Crystal & System & Method & Remark & Result \\
\hline
unpassivated (110) face of rutile-structured SnO2 & ordered monolayer of the alcohol C12H26O (R-OH → RO* + H*, R = dodecyl, H* on a surface anion), 2.33 molecules per nm², 1 per cell & rev-vdW-DF2 & this kind of calculation missed its lab check; sensitive to the slab's thickness; such changes were mostly too negative & vacuum level shift ΔE_vac on coating, excluding band bending -1.24 eV \\
Mo(110) (clean surface) & ordered monolayer of the carboxylic acid C8H8O2 (R-COOH → RCOO* + ½ H2, R = benzyl), 3.58 molecules per nm², 1 per cell & rev-vdW-DF2 & this kind of calculation missed its lab check; such changes were mostly too negative; a carboxylate has bent over, and binds through its carbon too & work-function modification Δϕ due to the coating -0.75 eV \\
Pt(111) (clean surface) & ordered monolayer of the carboxylic acid C12H24O3 (R-COOH → RCOO* + ½ H2, R = 11-hydroxyundecyl), 4.28 molecules per nm², 2 per cell & optB88-vdW on rev-vdW-DF2 geometries & this kind of calculation missed its lab check; such changes were mostly too negative; noisy by about 0.05 eV & work-function modification Δϕ due to the coating -2.40 eV \\
uncoated θ-TaN(0001) whose outermost layer is Ta & ordered monolayer of the thiol C12H26S (R-SH → RS* + ½ H2, R = dodecyl), 3.84 molecules per nm², 2 per cell & optB88-vdW on rev-vdW-DF2 geometries & this kind of calculation missed its lab check; such changes were mostly too negative; noisy by about 0.05 eV & work-function modification Δϕ due to the coating -1.87 eV \\
Ir(111) (clean surface) & ordered monolayer of the alcohol C4H10O (R-OH → RO* + ½ H2, R = butyl), 4.49 molecules per nm², 2 per cell & r²SCAN+rVV10 on rev-vdW-DF2 geometries & this kind of calculation missed its lab check; such changes were mostly too negative & work-function modification Δϕ due to the coating -1.22 eV \\
Ni(111) (clean surface) & ordered monolayer of the alkyne C12H5F17 (R-C≡CH → RCC* + ½ H2, R = 1H,1H,2H,2H-perfluorodecyl), 3.21 molecules per nm², 1 per cell & BEEF-vdW on rev-vdW-DF2 geometries & this kind of calculation missed its lab check; such changes were mostly too negative & work-function modification Δϕ due to the coating 0.06 eV \\
Ta(110) (clean surface) & ordered monolayer of the amine C10H6F17N (R-NH2 → RNH2*, R = 1H,1H,2H,2H-perfluorodecyl), 3.72 molecules per nm², 2 per cell & r²SCAN+rVV10 on rev-vdW-DF2 geometries & this kind of calculation missed its lab check; such changes were mostly too negative & work-function modification Δϕ due to the coating -1.41 eV \\
Si(111), with one OH on each top Si atom & ordered monolayer of the aminosilane C8H21NSi (O-H* + R-SiMe2(NMe2) → O-SiMe2R* + HNMe2, R = butyl), 2.61 molecules per nm², 1 per cell & optB88-vdW on rev-vdW-DF2 geometries & this kind of calculation missed its lab check; such changes were mostly too negative & vacuum level shift ΔE_vac on coating, excluding band bending -0.18 eV \\
bare (110)-oriented NiAl surface & ordered monolayer of the phosphonic acid C18H39O3P (R-PO(OH)2 → RPO3* + H2, R = octadecyl), 4.33 molecules per nm², 1 per cell & rev-vdW-DF2 & this kind of calculation missed its lab check; such changes were mostly too negative & work-function modification Δϕ due to the coating -2.02 eV \\
bare wurtzite ZnO(10-10) & ordered monolayer of the amine C6H7N (R-NH2 → RNH2*, R = phenyl), 2.39 molecules per nm², 2 per cell & optB88-vdW on rev-vdW-DF2 geometries & this kind of calculation missed its lab check; such changes were mostly too negative & vacuum level shift ΔE_vac on coating, excluding band bending -1.57 eV \\
W(110) (clean surface) & ordered monolayer of the phosphonic acid C18H39O3P (R-PO(OH)2 → RPO3H* + ½ H2, R = octadecyl), 4.72 molecules per nm², 1 per cell & rev-vdW-DF2 & this kind of calculation missed its lab check; such changes were mostly too negative & work-function modification Δϕ due to the coating -3.16 eV \\
bare CoSi2(111), ending in a Si-Co-Si trilayer & ordered monolayer of the thiol C4H10S (R-SH → RS* + ½ H2, R = butyl), 3.28 molecules per nm², 2 per cell & BEEF-vdW on rev-vdW-DF2 geometries & this kind of calculation missed its lab check; such changes were mostly too negative & work-function modification Δϕ due to the coating -1.47 eV \\
bare monoclinic ZrO2(-111) & ordered monolayer of the carboxylic acid C13H23F3O2 (R-COOH → RCOO* + H*, R = 12,12,12-trifluorododecyl, H* on a surface anion), 2.25 molecules per nm², 1 per cell & BEEF-vdW on rev-vdW-DF2 geometries & this kind of calculation missed its lab check; such changes were mostly too negative & vacuum level shift ΔE_vac on coating, excluding band bending -0.81 eV \\
bare tetragonal SrTiO3(001), SrO-ended & ordered monolayer of the sulfonic acid C4H10O3S (R-SO3H → RSO3* + H*, R = butyl, H* on a surface anion), 3.3 molecules per nm², 1 per cell & optB88-vdW on rev-vdW-DF2 geometries & this kind of calculation missed its lab check; such changes were mostly too negative & vacuum level shift ΔE_vac on coating, excluding band bending 1.13 eV \\
hydroxyl-terminated α-Al2O3(0001) (bridging OH, 15.3 nm⁻²) & ordered monolayer of the aminosilane C16H34F3NSi (O-H* + R-SiMe2(NMe2) → O-SiMe2R* + HNMe2, R = 12,12,12-trifluorododecyl), 3.41 molecules per nm², 2 per cell & r²SCAN+rVV10 on rev-vdW-DF2 geometries & this kind of calculation missed its lab check; such changes were mostly too negative & vacuum level shift ΔE_vac on coating, excluding band bending 2.22 eV \\
unpassivated (110) face of rutile-structured TiO2 & ordered monolayer of the carboxylic acid C9H18O2 (R-COOH → RCOO* + H*, R = octyl, H* on a surface anion), 5.23 molecules per nm², 2 per cell & r²SCAN+rVV10 on rev-vdW-DF2 geometries & this kind of calculation missed its lab check; sensitive to the slab's thickness; such changes were mostly too negative; not every molecule is bonded to the surface; protons moved, so the layer isn't quite the equation's product & vacuum level shift ΔE_vac on coating, excluding band bending -2.04 eV \\
tetragonal W2N of β-Mo2N type, bare (001) surface & ordered monolayer of the thiol C6H6S (R-SH → RS* + ½ H2, R = phenyl), 3.64 molecules per nm², 2 per cell & optB88-vdW on rev-vdW-DF2 geometries & this kind of calculation missed its lab check; such changes were mostly too negative; noisy by about 0.05 eV; a ring has leant over, and binds through its carbons & work-function modification Δϕ due to the coating -1.02 eV \\
Pd(111) (clean surface) & ordered monolayer of the carboxylic acid C11H5F17O2 (R-COOH → RCOO* + ½ H2, R = 1H,1H,2H,2H-perfluorodecyl), 3.81 molecules per nm², 1 per cell & optB88-vdW on rev-vdW-DF2 geometries & this kind of calculation missed its lab check; r2SCAN+rVV10's magnetism here may be an artefact; such changes were mostly too negative; noisy by about 0.05 eV & work-function modification Δϕ due to the coating 0.85 eV \\
Ru(0001) (clean surface) & ordered monolayer of the phosphonic acid C12H27O3P (R-PO(OH)2 → RPO3H* + ½ H2, R = dodecyl), 4.54 molecules per nm², 2 per cell & optB88-vdW on rev-vdW-DF2 geometries & this kind of calculation missed its lab check; such changes were mostly too negative; noisy by about 0.05 eV & work-function modification Δϕ due to the coating -2.64 eV \\
Ag(111) (clean surface) & ordered monolayer of the carboxylic acid C12H24O2 (R-COOH → RCOO* + ½ H2, R = undecyl), 4.63 molecules per nm², 1 per cell & rev-vdW-DF2 & this kind of calculation missed its lab check; such changes were mostly too negative & work-function modification Δϕ due to the coating -0.52 eV \\
bare (10-10)-oriented AlN surface & ordered monolayer of the thiol C6H5F9S (R-SH → RS* + H*, R = 1H,1H,2H,2H-perfluorohexyl, H* on a surface anion), 3.24 molecules per nm², 1 per cell & r²SCAN+rVV10 on rev-vdW-DF2 geometries & this kind of calculation missed its lab check; such changes were mostly too negative & vacuum level shift ΔE_vac on coating, excluding band bending 0.66 eV \\
Rh(111) (clean surface) & ordered monolayer of the amine C6H7N (R-NH2 → RNH2*, R = phenyl), 3.22 molecules per nm², 1 per cell & r²SCAN+rVV10 on rev-vdW-DF2 geometries & this kind of calculation missed its lab check; such changes were mostly too negative & work-function modification Δϕ due to the coating -2.15 eV \\
α-quartz SiO2(0001) surface with a geminal silanol density of 9.7 nm⁻² & ordered monolayer of the aminosilane C10H12F5NSi (O-H* + R-SiMe2(NMe2) → O-SiMe2R* + HNMe2, R = pentafluorophenyl), 2.44 molecules per nm², 2 per cell & rev-vdW-DF2 & this kind of calculation missed its lab check; such changes were mostly too negative & vacuum level shift ΔE_vac on coating, excluding band bending -0.10 eV \\
bare WC(0001), ending in W & ordered monolayer of the amine C18H39N (R-NH2 → RNH2*, R = octadecyl), 3.9 molecules per nm², 2 per cell & rev-vdW-DF2 & this kind of calculation missed its lab check; such changes were mostly too negative & work-function modification Δϕ due to the coating -2.54 eV \\
adsorbate-free monoclinic HfO2(001) surface & ordered monolayer of the phosphonic acid C11H26NO3P (R-PO(OH)2 → RPO3H* + H*, R = 11-aminoundecyl, H* on a surface anion), 3.79 molecules per nm², 1 per cell & BEEF-vdW on rev-vdW-DF2 geometries & this kind of calculation missed its lab check; such changes were mostly too negative; the surface may rebuild to a lower form & vacuum level shift ΔE_vac on coating, excluding band bending -2.37 eV \\
unpassivated (110) face of rutile-structured GeO2 & ordered monolayer of the sulfonic acid C12H26O3S (R-SO3H → RSO3* + H*, R = dodecyl, H* on a surface anion), 2.8 molecules per nm², 1 per cell & BEEF-vdW on rev-vdW-DF2 geometries & this kind of calculation missed its lab check; sensitive to the slab's thickness; such changes were mostly too negative & vacuum level shift ΔE_vac on coating, excluding band bending -2.08 eV \\
bare Al(111) & ordered monolayer of the phosphonic acid C2H7O3P (R-PO(OH)2 → RPO3H* + ½ H2, R = ethyl), 4.84 molecules per nm², 1 per cell & rev-vdW-DF2 & this kind of calculation missed its lab check; such changes were mostly too negative; a thicker slab binds a little more weakly & work-function modification Δϕ due to the coating -2.14 eV \\
4H-polytype SiC(0001) with every topmost Si atom bearing one OH & ordered monolayer of the silanetriol C11H26O3Si (O-H* + R-Si(OH)3 → O-Si(OH)2R* + H2O, R = undecyl), 3.49 molecules per nm², 2 per cell & rev-vdW-DF2 & this kind of calculation missed its lab check; on the hexagonally stacked one of this polytype's two terraces; such changes were mostly too negative; the silanes aren't cross-linked; the uncoated slab has two close forms, which differ in work function & vacuum level shift ΔE_vac on coating, excluding band bending 0.52 eV \\
Au(111) (clean surface) & ordered monolayer of the alkyne C12H5F17 (R-C≡CH → RCC* + ½ H2, R = 1H,1H,2H,2H-perfluorodecyl), 2.29 molecules per nm², 1 per cell & optB88-vdW on rev-vdW-DF2 geometries & this kind of calculation missed its lab check; such changes were mostly too negative; noisy by about 0.05 eV; without the herringbone reconstruction & work-function modification Δϕ due to the coating -0.62 eV \\
Cu(110) (clean surface) & ordered monolayer of the carboxylic acid C7H6O2 (R-COOH → RCOO* + ½ H2, R = phenyl), 3.72 molecules per nm², 1 per cell & r²SCAN+rVV10 on rev-vdW-DF2 geometries & this kind of calculation missed its lab check; such changes were mostly too negative; a thicker slab binds a little more weakly & work-function modification Δϕ due to the coating -0.47 eV \\